{"compound": "AlBiO3", "space_group": "No. 15", "method": "DFT-r2SCAN", "effective mass of electrons in the [10−1] direction [m0]": 0.23, "effective electron mass in the b direction [m0]": 0.39, "effective mass of electrons in the [101] direction [m0]": 0.48}